non-crystalline Si3N4 with 4.3 surface NH2 and 4.3 surface NH per square nanometer, (cyclopentadienyl)tris(dimethylamido)hafnium adsorbed on a full inhibitor layer of benzenethiol (bound by PhSH + NH2* → C6H5S* + NH3; 3.4 per nm²), 1.16 nm² cell | transition-state theory on ωB97M-V//r²SCAN+rVV10 (remark: not checked against measurements; one patch of a glass that a learned potential made; the slab has a lower form; with estimated vibrations) | log10 of the rate constant of molecular desorption in s⁻¹ (150 °C) 9.9 | log10 of the rate constant of molecular desorption in s⁻¹ (250 °C) 11.7 | log10 of the rate constant of molecular desorption in s⁻¹ (350 °C) 12.9
amorphous InGaZnO4 (a-InGaZnO4), O atom (bonded to 1 Ga and 2 Zn; 2.90 Å from the defect) at an O vacancy holding one H (charge -1; as H on metal; the missing O was bonded to 2 Ga and 1 Zn; nearest metals Zn at 1.6 Å, Ga at 1.8 Å, Ga at 1.9 Å, Zn at 3.2 Å and In at 3.3 Å) | DFT (r2SCAN) (remark: not checked against measurements; a learned potential made the glass; it may ionize in a larger cell; metals trap two of the electrons, and in HSE06 such forms are almost never as stable as charge +1; without the cell's charged background, about 0.2 eV higher per unit of positive charge; with the core hole its sign may differ) | initial-state O 1s binding-energy shift (relative to its element's mean in the defect-free film) -0.46 eV | initial-state O 1s binding-energy shift (relative to the same atom without the defect) 0.03 eV
amorphous Al2O3 surface with an OH density of 7.2 nm⁻², reaction O-H* + MoF6 → O-MoF5* + HF at a full inhibitor layer of ethanol (bound by EtOH + OH* → C2H5O* + H2O; 5.4 per nm²), less one molecule per cell,, 1.11 nm² cell, gas at 10 Pa | transition-state theory on r²SCAN+rVV10 (remark: not checked against measurements; one patch of a glass that a learned potential made; the slab has a lower form; with estimated vibrations) | log10 of the net rate per site in s⁻¹, ignoring competing reactions (250 °C) -4.9 | log10 of the net rate per site in s⁻¹, ignoring competing reactions (400 °C) -4.0 | log10 of the net rate per site in s⁻¹, ignoring competing reactions (550 °C) -3.5
gaseous ZrCl(OMe), name: chloro(methoxo)zirconium | binary-encounter-Bethe (BEB) theory on Hartree-Fock orbitals with an ωB97M-V threshold (remark: not checked against measurements; its ionization threshold is unsure; Hartree-Fock's electronic state may differ from DFT's; a ground state's spin is unsure) | peak total electron-impact ionization cross section 12.4 Å² | electron energy at the peak of the ionization cross section 71 eV
otherwise H-terminated Si(001)-(2×1), reaction SiH2Cl2(g) → SiH2Cl* + Cl* (dissociative adsorption) at neighbouring atoms of two dimers in one row (bare Ge and bare Ge), 2.36 nm² cell | transition-state theory on RPBE//r²SCAN+rVV10 (remark: r2SCAN+rVV10 missed its lab check on barriers; a barrierless path may exist) | log10 of the rate of crossing the barrier in s⁻¹ (from the gas at 1 Torr, per free site, 400 °C) -2.3 | log10 of the rate of crossing the barrier in s⁻¹ (from the gas at 1 Torr, per free site, 600 °C) -1.4 | log10 of the rate of crossing the barrier in s⁻¹ (from the gas at 1 Torr, per free site, 800 °C) -0.8 | log10 of the rate of crossing the barrier in s⁻¹ (from the gas at 1 Torr, per free site, 1000 °C) -0.3
reaction IrH(PF3)4(g) + 1/2 N2H4(g) → Ir(s) + 4 PF3(g) + NH3(g) | optB88-vdW//rev-vdW-DF2 (remark: this method missed its lab check, putting depositions too far uphill) | electronic reaction energy 1.04 eV | reaction free energy with each gas at 1 bar (200 °C) -1.83 eV | reaction free energy with each gas at 1 bar (300 °C) -2.38 eV | reaction free energy with each gas at 1 bar (400 °C) -2.92 eV
gaseous WCl4(SMe), name: tetrachloro(methanethiolato)tungsten | ωB97M-V//ωB97X-D3(BJ) (remark: not checked against measurements) | adiabatic electron affinity 3.26 eV
O vacancy decorated with 2 H atoms near the amorphous Al2O3/amorphous InGaZn4O7 interface, 1.0 Å into the amorphous InGaZn4O7 from interface 1 | hybrid DFT (HSE06) (remark: one site in one model; one charge is only metastable; this method missed its lab check) | transition level above valence band of amorphous InGaZn4O7 (+2/+1) 5.05 eV